Computed values

(110)-oriented Heusler Ni2MnIn surface, 6.4 Å film; DFT-PBE; ⟨dNN⟩ 2.540 Å; slab thickness d between the centres of the outermost atoms 4.841 Å; separation of the closest pair of atoms 2.474 Å
(001)-oriented ReTe2 surface (No. 205), 6.5 Å film; DFT-PBEsol; ⟨dNN⟩ 2.695 Å; slab thickness d between the centres of the outermost atoms 3.538 Å; separation of the closest pair of atoms 2.695 Å
(010)-oriented Hf3O8 surface (No. 65), 16.8 Å film; DFT-PBE; ⟨dNN⟩ 2.053 Å; slab thickness d between the centres of the outermost atoms 16.02 Å; separation of the closest pair of atoms 1.967 Å
(11-20)-oriented ordered SnS0.2Se0.8 surface (No. 166), 4.2 Å film; DFT-PBEsol; ⟨dNN⟩ 2.706 Å; slab thickness d between the centres of the outermost atoms 2.140 Å; separation of the closest pair of atoms 2.626 Å
(010)-oriented ordered NiGe0.5Si0.5 surface (No. 11), 3.4 Å film; DFT-PBE; ⟨dNN⟩ 2.260 Å; slab thickness d between the centres of the outermost atoms 3.102 Å; separation of the closest pair of atoms 2.219 Å
(010)-oriented Ga3As2Sb surface (No. 44), 6.2 Å film; DFT-PBEsol; ⟨dNN⟩ 2.497 Å; slab thickness d between the centres of the outermost atoms 4.596 Å; separation of the closest pair of atoms 2.467 Å
Sn3Ge2S7Se3, sheet; DFT-PBEsol; ⟨dNN⟩ 2.497 Å; geometric thickness (center to center of the outermost atoms) 3.199 Å; a 3.598 Å; cell length b 31.17 Å; mean separation ⟨d⟩ between tin and its 6 closest neighbors 2.591 Å; mean separation ⟨d⟩ between germanium and its 6 closest neighbors 2.487 Å
(110)-oriented γ-CuCl surface, 9.6 Å film; DFT-PBE (remark: doubtful: the cells may differ in a second way, such as a distortion that only some of them made, so their differences needn't come from the stated change); ⟨dNN⟩ 2.283 Å; slab thickness d between the centres of the outermost atoms 8.101 Å; separation of the closest pair of atoms 2.245 Å
(110)-oriented cubic double perovskite Ba2YNbO6 surface, 9.0 Å film; DFT-r2SCAN; ⟨dNN⟩ 2.153 Å; slab thickness d between the centres of the outermost atoms 8.513 Å; separation of the closest pair of atoms 1.836 Å
(110)-oriented CsBrF surface (No. 139), 6.1 Å film; DFT-PBEsol; ⟨dNN⟩ 2.569 Å; slab thickness d between the centres of the outermost atoms 3.088 Å; separation of the closest pair of atoms 2.420 Å
AlOF (Pmmn), sheet, 2 layers; PBE+D3(BJ); ⟨dNN⟩ 1.858 Å; geometric thickness (center to center of the outermost atoms) 9.957 Å; mean interlayer distance 5.895 Å
wurtzite ZnS (P63mc), (10-10) surface, 10.0 Å film; DFT-PBE; ⟨dNN⟩ 2.297 Å; slab thickness d between the centres of the outermost atoms 8.113 Å; separation of the closest pair of atoms 2.225 Å
CdCl2 (No. 166), ultrathin sheet, 1 layer; PBE+D3(BJ); ⟨dNN⟩ 2.660 Å; geometric thickness (center to center of the outermost atoms) 2.916 Å; a 3.854 Å
(11-20)-oriented PdCoOSe surface (No. 160), 9.5 Å film; DFT-PBE; ⟨dNN⟩ 2.018 Å; slab thickness d between the centres of the outermost atoms 9.167 Å; separation of the closest pair of atoms 1.760 Å
MnP-type NiSi (Pnma), (100) surface, 13.0 Å film; DFT-PBE; ⟨dNN⟩ 2.286 Å; slab thickness d between the centres of the outermost atoms 12.09 Å; separation of the closest pair of atoms 2.240 Å
Ca2NCl (R-3m), (11-20) surface, 5.4 Å film; DFT-PBEsol; ⟨dNN⟩ 2.405 Å; slab thickness d between the centres of the outermost atoms 3.954 Å; separation of the closest pair of atoms 2.183 Å
(110)-oriented cubic TaC surface, 12.6 Å film; DFT-PBEsol; ⟨dNN⟩ 2.169 Å; slab thickness d between the centres of the outermost atoms 11.00 Å; separation of the closest pair of atoms 2.084 Å
MoNbAs2 (P-3m1), (10-10) surface, 8.6 Å film; DFT-PBEsol; ⟨dNN⟩ 2.489 Å; slab thickness d between the centres of the outermost atoms 7.790 Å; separation of the closest pair of atoms 2.405 Å
(11-20)-oriented Mn2BiAs surface (No. 187), 3.8 Å film; DFT-PBEsol; ⟨dNN⟩ 2.468 Å; slab thickness d between the centres of the outermost atoms 2.995 Å; separation of the closest pair of atoms 2.392 Å
(11-20)-oriented WMoN surface (No. 160), 4.3 Å film; DFT-PBEsol; ⟨dNN⟩ 1.982 Å; slab thickness d between the centres of the outermost atoms 3.242 Å; separation of the closest pair of atoms 1.937 Å
(010)-oriented ordered Mg0.25Cd0.75O surface (No. 38), 13.0 Å film; DFT-PBEsol; ⟨dNN⟩ 2.056 Å; slab thickness d between the centres of the outermost atoms 11.59 Å; separation of the closest pair of atoms 1.959 Å
YAgIn (I4mm), (110) surface, 9.9 Å film; DFT-PBE; ⟨dNN⟩ 2.998 Å; slab thickness d between the centres of the outermost atoms 7.596 Å; separation of the closest pair of atoms 2.926 Å
(001)-oriented TaAs2 surface (No. 12), 13.5 Å film; DFT-PBEsol; ⟨dNN⟩ 2.567 Å; slab thickness d between the centres of the outermost atoms 11.90 Å; separation of the closest pair of atoms 2.443 Å
Mg3Sn, slab cut parallel to the (0001) plane, about 13 Å thick, with Zn for the outermost Mg; DFT-PBEsol; ⟨dNN⟩ 2.900 Å; geometric thickness (center to center of the outermost atoms) 10.32 Å; distance from a substituent to the closest unsubstituted atom of the slab 2.939 Å
Pt3Au2Cu, slab cut parallel to the (100) plane, about 9 Å thick (on the ordered crystal's own axes), with Ag for the outermost Au; DFT-PBE; ⟨dNN⟩ 2.690 Å; geometric thickness (center to center of the outermost atoms) 7.335 Å; distance from a substituent to the closest unsubstituted atom of the slab 2.722 Å
Mg2SiSe6S (No. 146), ultrathin sheet, 1 layer; PBE+D3(BJ); ⟨dNN⟩ 2.334 Å; geometric thickness (center to center of the outermost atoms) 3.470 Å; a 6.383 Å
(100)-oriented PtNiSi2 surface (No. 31), 5.2 Å film; DFT (LDA); ⟨dNN⟩ 2.276 Å; slab thickness d between the centres of the outermost atoms 3.378 Å; separation of the closest pair of atoms 2.212 Å
M-YTaO4 (C2/c), (010) surface, 5.5 Å film; DFT-PBE; ⟨dNN⟩ 1.926 Å; slab thickness d between the centres of the outermost atoms 4.729 Å; separation of the closest pair of atoms 1.867 Å
θ-Al2O3 (C2/m), (100) surface, 5.7 Å film; DFT-PBEsol; ⟨dNN⟩ 1.796 Å; slab thickness d between the centres of the outermost atoms 3.925 Å; separation of the closest pair of atoms 1.778 Å
(11-20)-oriented wurtzite MgSe surface, 8.4 Å film; DFT-r2SCAN; ⟨dNN⟩ 2.511 Å; slab thickness d between the centres of the outermost atoms 6.621 Å; separation of the closest pair of atoms 2.485 Å
(100)-oriented Ti3CN2 surface (No. 12), 9.0 Å film; DFT-r2SCAN; ⟨dNN⟩ 2.042 Å; slab thickness d between the centres of the outermost atoms 7.585 Å; separation of the closest pair of atoms 1.994 Å
(11-20)-oriented ordered Hf0.5Zr0.5N surface (No. 187), 7.9 Å film; DFT-PBEsol; ⟨dNN⟩ 2.155 Å; slab thickness d between the centres of the outermost atoms 6.274 Å; separation of the closest pair of atoms 2.065 Å